| compound | system | method | remark | d_min(Si–C) [Å] | longest Si-C bond distance [Å] | silicon–fluorine bond distance to the surface [Å] | height above the topmost non-hydrogen atom of the adsorbate-free surface [Å] |
|---|---|---|---|---|---|---|---|
| fluorinated β-Ga2O3(010) with 2.9 terminal and 8.7 bridging F per nm² | Si atom (in C3H9Si; bonded to 3 C, and to F of the surface) of reacted SiMe3Cl (split into C3H9Si (on F) and Cl (on Ga)), at a coverage of 0.73/nm² | r2SCAN+rVV10 | the surface is metastable, as it has a lower form; other products may be lower | 1.84 | 1.85 | 1.70 | 1.6 |